Calculated properties

| compound | symmetry | theory | result |
|---|---|---|---|
| LuMnFeO4 | Imma | r2SCAN meta-GGA | formation energy -2.48 eV/atom |
| Co2MnO4 | Fd-3m | r2SCAN+U | calculated density 5.73 g/cm3; energy relative to the most stable decomposition products 71 meV atom⁻¹ |